Ge<sub>5</sub>SiN<sub>8</sub> in I-4 (+2.4% biaxial strain in (001), no Poisson relaxation) was studied in PBEsol, where its energy relative to the unstrained cell equals 16.76 meV/atom and its mean in-plane stress, positive in tension equals 10.06 GPa. Within PBE, Al5PAs4 in R3m (+1% biaxial strain in the (0001) plane) is found to have an energy relative to the unstrained cell of 2.171 meV/atom and a mean in-plane stress, positive in tension of 1.530 GPa. GeSi<sub>7</sub> in Amm2 (+1% [001] uniaxial strain) was studied in PBEsol, where its energy relative to the unstrained cell equals 0.743 meV/atom and its uniaxial stress, positive in tension equals 1.186 GPa. Within MACE-MPA-0 (machine-learned potential), Cs2LaTa2O8 in P4/mmm (+1.6% uniaxial strain along [100]) is found to have an energy relative to the unstrained cell of 2.174 meV/atom and a uniaxial stress, positive in tension of 2.405 GPa. Within PET-OMat-S (machine-learned potential), CuRh<sub>2</sub>O<sub>4</sub> in Fd-3m (+0.75% [110] uniaxial strain) is found to have an energy relative to the unstrained cell of 0.250 meV/atom and a uniaxial stress, positive in tension of 0.928 GPa. GaAl7N8 in Pmm2 (+1.5% uniaxial strain along [001], other dimensions held) was studied in PBEsol, where its energy relative to the unstrained cell equals 2.018 meV/atom and its uniaxial stress, positive in tension equals 4.239 GPa. Within MACE-MPA-0 (machine-learned potential), CoCuGeSi in Pm (+1.6% [010] uniaxial strain) is found to have an energy relative to the unstrained cell of 0.504 meV/atom and a uniaxial stress, positive in tension of 0.805 GPa. Within PET-OMat-S (machine-learned potential), FePt<sub>3</sub>Ni<sub>2</sub> in P2/m (+1.6% biaxial strain in (001), no Poisson relaxation) is found to have an energy relative to the unstrained cell of 4.503 meV/atom and a mean in-plane stress, positive in tension of 2.592 GPa. Within rev-vdW-DF2, SnGe<sub>3</sub>S<sub>2</sub>Se<sub>2</sub> in Pm (under biaxial strain of -0.8% in the (001) plane) is found to have an energy relative to the unstrained cell of 0.952 meV/atom and a mean in-plane stress, positive in tension of -0.725 GPa. D022 Mn<sub>3</sub>Ga in I4/mmm (+2% [100] uniaxial strain) was studied in PET-OMat-S (machine-learned potential), where its energy relative to the unstrained cell equals 0.565 meV/atom and its uniaxial stress, positive in tension equals 1.378 GPa. In<sub>4</sub>Ga<sub>3</sub>PAs<sub>6</sub> in R3m (-1.5% [0001] uniaxial strain) was studied in r2SCAN, where its energy relative to the unstrained cell equals 2.205 meV/atom and its uniaxial stress, positive in tension equals -1.801 GPa. Within r²SCAN0, GeSiO4 in Cmmm (+3% uniaxial strain along [010]) (remark: doubtful: it includes the strain energy of another functional's geometry) is found to have an energy relative to the unstrained cell of 21.05 meV/atom. Within MEAM (force field), NiCu in Pmmn (+1.5% biaxial strain in (001), no Poisson relaxation) is found to have an energy relative to the unstrained cell of 5.771 meV/atom and a mean in-plane stress, positive in tension of 5.192 GPa. Within PBE, Nb<sub>8</sub>C<sub>3</sub>N<sub>5</sub> in Pmmm (+1.5% biaxial strain in (001), no Poisson relaxation) (remark: doubtful) is found to have an energy relative to the unstrained cell of 9.729 meV/atom. Within PET-OMat-S (machine-learned potential), HgZnSSe in R3m (+3% biaxial strain in (0001), no Poisson relaxation) is found to have an energy relative to the unstrained cell of 15.86 meV/atom and a mean in-plane stress, positive in tension of 3.116 GPa. ZrGe2SiO8 in C2 (-1.5% biaxial strain in the (001) plane) was studied in PBEsol, where its energy relative to the unstrained cell equals 1.022 meV/atom and its mean in-plane stress, positive in tension equals -0.261 GPa.